{"compound": "Ba2F2BrCl", "space_group": "P4mm", "system": "H_i[0] defect, supercell size: 24 atoms", "method": "DFT (PBE)", "calculated gap between filled and empty levels [eV]": 1.712}
{"compound": "Ge (001) surface", "space_group": "Cmcm", "system": "19.8 Å thick hydrogen-passivated film", "method": "HSE06@PBE", "remark": "doubtful: the step to a band edge, which was taken from another method's bands, may not hold here", "calculated smallest direct gap [eV]": 0.808}
{"compound": "ordered Sc0.5In0.5N", "space_group": "P2/m", "method": "DFT (PBEsol)", "volume [Å³ per atom]": 11.9}
{"compound": "Hf2ZrN4", "space_group": "Fd-3m", "method": "DFT (PBEsol)", "formation energy [eV per atom]": -1.76}
{"compound": "ordered W0.5Mo0.5O3", "space_group": "Pmn2_1", "system": "two-dimensional (2D) nanosheet, 1 monolayer", "method": "r2SCAN+rVV10", "cleavage energy [J/m²]": 0.42}
{"compound": "ordered Ga0.4Al0.6Sb", "space_group": "R3m", "method": "DFT (PBE)", "volume [Å³ per atom]": 30.2}
{"compound": "Ge3Sb2SeS2Te3", "space_group": "Cm", "method": "r2SCAN meta-GGA", "remark": "doubtful", "hole mass (harmonic mean over directions) [m_e]": 0.201}
{"compound": "PbTe", "system": "film, in (010) orientation,, t ≈ 8 Å, outermost Te atoms replaced with S", "method": "DFT-LDA", "calculated band gap [eV]": 0.45}